DFT results

| crystal | functional | remark | log10 k∞ (s⁻¹), upper bound, 200 °C | log10 k∞ (s⁻¹), upper bound, 300 °C | log10 k∞ (s⁻¹), upper bound, 400 °C |
|---|---|---|---|---|---|
| gas-phase reaction SiCl(NMe2)3 → SiCl(NMe2)2 + NMe2 | a collision-limit estimate on PBE0-D3(BJ) | not checked against measurements | -22.6 | -15.2 | -10.0 |